Computed values

| Formula | Symmetry | Functional | Result | measured |
|---|---|---|---|---|
| Cu6AsSe | P4mm | r2SCAN+D4 | mass density 7.56 g/cm3; energy relative to the most stable decomposition products 112 meV/atom; total DOS at the Fermi energy 0.43 per eV per atom | - |
| ReSi<sub>2</sub> | I4/mmm | r²SCAN | mass density 10.29 g/cm3; energy relative to the most stable decomposition products 238 meV/atom; E<sub>coh</sub> per atom 5.72 eV/atom; total DOS at the Fermi energy 0.40 per eV per atom | density 10.71 g/cm³ (tetragonal, MoSi2 type) |
| ZrGeSb | P4/nmm | vdW-DF-cx | mass density 7.63 g/cm3; energy relative to the most stable decomposition products 2 meV/atom; total DOS at the Fermi energy 0.33 per eV per atom | - |
| HfP2O7 | P21 | r²SCAN | mass density 4.00 g/cm3; energy relative to the most stable decomposition products 18 meV/atom; E<sub>coh</sub> per atom 6.17 eV/atom | HfP2O7 (Pa-3): density 4.278 g/cm³ (X-ray) |
| BeW6O12 | R3 | GGA-PBEsol | mass density 9.39 g/cm3; energy relative to the most stable decomposition products 16 meV/atom | - |
| BeGa2GeN4 | Pmn21 | r²SCAN | mass density 5.60 g/cm3; energy relative to the most stable decomposition products 19 meV/atom; E<sub>coh</sub> per atom 4.75 eV/atom | - |
| Ba<sub>2</sub>Ge<sub>2</sub>Te<sub>5</sub> | Pna2<sub>1</sub> | r2SCAN+rVV10 | mass density 5.69 g/cm3; energy relative to the most stable decomposition products -30 meV/atom; E<sub>coh</sub> per atom 3.82 eV/atom | density 5.76 g/cm³ (orthorhombic, directly measured) |
| ordered Sn<sub>0.5</sub>Ge<sub>0.5</sub>Te | R3m | r2SCAN+rVV10 | mass density 6.25 g/cm3; energy relative to the most stable decomposition products 29 meV/atom; E<sub>coh</sub> per atom 3.26 eV/atom | - |
| MgCu<sub>4</sub>P<sub>2</sub> | R-3m | r²SCAN | mass density 5.94 g/cm3; energy relative to the most stable decomposition products 66 meV/atom; E<sub>coh</sub> per atom 3.65 eV/atom; total DOS at the Fermi energy 0.14 per eV per atom | - |
| TaNb<sub>2</sub>Sn | P4/mmm | r²SCAN | mass density 10.73 g/cm3; energy relative to the most stable decomposition products 58 meV/atom; E<sub>coh</sub> per atom 6.15 eV/atom; total DOS at the Fermi energy 0.69 per eV per atom | - |
| NaAg3NiPdO6 | R3c | r²SCAN | mass density 6.90 g/cm3; energy relative to the most stable decomposition products -3 meV/atom; E<sub>coh</sub> per atom 3.66 eV/atom | - |
| Cs<sub>2</sub>Cd<sub>2</sub>Te<sub>3</sub> | I4/m | r2SCAN+rVV10 | mass density 4.50 g/cm3; energy relative to the most stable decomposition products 151 meV/atom; E<sub>coh</sub> per atom 2.47 eV/atom | - |
| vaterite CaCO<sub>3</sub> (Cc model) | - | r²SCAN | mass density 2.66 g/cm3; energy relative to the most stable decomposition products 7 meV/atom; E<sub>coh</sub> per atom 6.07 eV/atom | CaCO3 (R-3c): cohesive energy 5.916 eV per atom; CaCO3 (calcite, R-3c): density 2.71 g/cm³ (at STP) |
| RaIn<sub>4</sub>Se<sub>7</sub> | Pc | r²SCAN | mass density 5.41 g/cm3; energy relative to the most stable decomposition products 23 meV/atom; E<sub>coh</sub> per atom 3.39 eV/atom | - |
| SrRhAl<sub>4</sub>Si<sub>2</sub> | P4/mmm | r²SCAN | mass density 4.01 g/cm3; energy relative to the most stable decomposition products -23 meV/atom; E<sub>coh</sub> per atom 4.45 eV/atom; total DOS at the Fermi energy 0.20 per eV per atom | - |
| Li<sub>6</sub>Os<sub>8</sub>Ir<sub>7</sub> | P-3m1 | r²SCAN | mass density 16.71 g/cm3; energy relative to the most stable decomposition products 51 meV/atom; E<sub>coh</sub> per atom 6.03 eV/atom; total DOS at the Fermi energy 0.67 per eV per atom | - |
| Nd<sub>3</sub>Ni<sub>2</sub>TaO<sub>9</sub> | P2<sub>1</sub>/c | r2SCAN+U | mass density 7.85 g/cm3; energy relative to the most stable decomposition products 17 meV/atom | - |
| InMoO<sub>3</sub> | R3c | r2SCAN+U | mass density 6.89 g/cm3 | - |
| DyAgSe2 | I41md | r2SCAN+rVV10 | mass density 7.39 g/cm3; energy relative to the most stable decomposition products 39 meV/atom | density 7.29 g/cm³ (tetragonal, AgYbS2 type, X-ray) |
| OsSe2 | Pa-3 | r²SCAN | mass density 10.84 g/cm3; energy relative to the most stable decomposition products -108 meV/atom; E<sub>coh</sub> per atom 4.66 eV/atom | cohesive energy 4.42 eV per atom (heats of formation) |
| Y<sub>3</sub>CuH<sub>4</sub> | P4/mmm | MS2 | mass density 4.95 g/cm3; total DOS at the Fermi energy 0.40 per eV per atom | - |
| zinc-blende BeSe | - | r2SCAN+rVV10 | mass density 4.28 g/cm3; energy relative to the most stable decomposition products -943 meV/atom; E<sub>coh</sub> per atom 4.24 eV/atom | density 4.32 g/cm³ (zincblende, calculated density), cohesive energy 725 kJ/mol (heats of formation) |
| Cs3Ag | Cmcm | r²SCAN | mass density 2.47 g/cm3; energy relative to the most stable decomposition products 32 meV/atom; E<sub>coh</sub> per atom 1.20 eV/atom; total DOS at the Fermi energy 0.60 per eV per atom | - |
| As<sub>2</sub>Te<sub>2</sub>Se | R-3m | r2SCAN+D4 | mass density 5.99 g/cm3; energy relative to the most stable decomposition products 5 meV/atom | - |